{"formula": "ordered AlAs0.5P0.5", "sg": "No. 115", "xc": "LDA", "remark": "doubtful: it includes the strain energy of another functional's geometry", "energy of mixing from AlP and AlAs in the F-43m structure [meV/atom]": 6.291}
{"formula": "Al3As2P", "sg": "Cc", "xc": "r²SCAN", "remark": "doubtful: it includes the strain energy of another functional's geometry", "energy of mixing from AlP and AlAs in the F-43m structure [meV/atom]": 3.399}